[PET-MAD-S 1.6 (machine-learned potential)] silver cobaltite in R-3m, (11-20) surface, 4.3 Å film: E_surf = 1.79 J/m²
[PET-OMAD-S (machine-learned potential)] ZrHfN2 in P-6m2, (11-20) surface, 6.3 Å film: E_surf = 2.48 J/m²
[PBEsol] ScOs2 in P63/mmc, (10-10) surface, 13.4 Å film: E_surf = 2.73 J/m²
[r2SCAN] Zr2SiGe in Pmn21, (010) surface, 7.0 Å film (remark: doubtful: it includes the strain energy of another functional's geometry): E_surf = 2.15 J/m²
[PET-OMat-S (machine-learned potential)] GeSiO4 in P-421m, (001) surface, 11.2 Å film: E_surf = 2.30 J/m²
[PBEsol+D3(BJ)] Ga3As2Bi in I-4m2, (100) surface, 4.2 Å film (remark: doubtful: it includes the strain energy of another functional's geometry): E_surf = 0.70 J/m²
[PBEsol] iron palladium in R-3m, (11-20) surface, 5.3 Å film: E_surf = 2.02 J/m²
[PET-OMat-S (machine-learned potential)] NiIrGeSi in Pmc21, (010) surface, 17.8 Å film: E_surf = 2.30 J/m²
[r2SCAN] GaAl2AsSb2 in Imm2, (010) surface, 19.1 Å film: E_surf = 0.68 J/m²
[PBE] GeSc2Se2Te2 in Imm2, (100) surface, 8.4 Å film (remark: doubtful: it includes the strain energy of another functional's geometry): E_surf = 0.19 J/m²
[PET-MAD-S 1.6 (machine-learned potential)] GaInN2 in P3m1, (11-20) surface, 5.0 Å film: E_surf = 1.53 J/m²
[PBEsol] Cr2SbTe in P-6m2, (11-20) surface, 4.0 Å film: E_surf = 0.70 J/m²
[PET-MAD-S 1.6 (machine-learned potential)] InHg2AgY4 in R-3m, (11-20) surface, 7.8 Å film: E_surf = 1.05 J/m²
[PBEsol] NbZrCN in R3m, (11-20) surface, 9.6 Å film: E_surf = 2.94 J/m²
[optB86b-vdW] beta-gallia in C2/m, (100) surface, 11.9 Å film (remark: doubtful: it includes the strain energy of another functional's geometry): E_surf = 0.76 J/m²
[MACE-MPA-0 (machine-learned potential)] elemental bismuth-I, (11-20) surface, 11.3 Å film: E_surf = 0.32 J/m²; vs lab value: Bi (phase not stated): mean surface energy 0.55 J/m² (523 K)
[vdW-DF-cx] delafossite AgInO2 in R-3m, (11-20) surface, 4.9 Å film (remark: doubtful: it includes the strain energy of another functional's geometry): E_surf = 1.20 J/m²
[PET-OMat-S (machine-learned potential)] HfPtSi in Pnma, (010) surface, 5.8 Å film: E_surf = 2.11 J/m²
[AM05] zinc-blende GaAs in F-43m, (110) surface, 10.0 Å film: E_surf = 0.65 J/m²; vs lab value: surface energy 0.87 J/m² ((110) face, fracture energy, fracture experiments)
[PET-OMat-S (machine-learned potential)] ZnMnSe2 in P3m1, (11-20) surface, 4.0 Å film: E_surf = 0.28 J/m²
[PBE+D3] β-NaFeO2-type magnesium silicon nitride, (100) surface, 10.6 Å film (remark: doubtful: it includes the strain energy of another functional's geometry): E_surf = 2.37 J/m²
[WC] rock-salt germanium carbide in Fm-3m, (001) surface, 15.2 Å film (remark: doubtful: it includes the strain energy of another functional's geometry): E_surf = 0.89 J/m²
[EAM (force field)] Pt2Cu3 in R-3m, (10-11) surface, 9.2 Å film: E_surf = 2.16 J/m²
[PW91] Ta2NbC3 in C2/m, (100) surface, 20.0 Å film (remark: doubtful: it includes the strain energy of another functional's geometry): E_surf = 1.55 J/m²
[r2SCAN] Be2CdZnTe3Se in Cm, (010) surface, 8.2 Å film (remark: doubtful: it includes the strain energy of another functional's geometry): E_surf = 0.33 J/m²
[CHGNet 0.3.0 (machine-learned potential)] hexagonal ferrous selenide, (10-10) surface, 13.3 Å film: E_surf = 0.34 J/m²
[PBEsol+D3] β-germanium(IV) nitride in P63/m, (0001) surface, 6.2 Å film (remark: doubtful: it includes the strain energy of another functional's geometry): E_surf = 2.27 J/m²
[PBE] MoW in Cmmm, (010) surface, 9.0 Å film: E_surf = 3.04 J/m²
[rSCAN] ZnLi in Fd-3m, (001) surface, 5.9 Å film (remark: doubtful: it includes the strain energy of another functional's geometry): E_surf = 0.89 J/m²
[MS2] L12 Zn3Ti in Pm-3m, (111) surface, 11.1 Å film (remark: doubtful: it includes the strain energy of another functional's geometry): E_surf = 1.70 J/m²
[PBE] Ga6P3Sb2As in C2, (100) surface, 12.3 Å film: E_surf = 0.49 J/m²
[SevenNet-0 (machine-learned potential)] AlIn2As2Sb in Imm2, (010) surface, 8.6 Å film: E_surf = 0.40 J/m²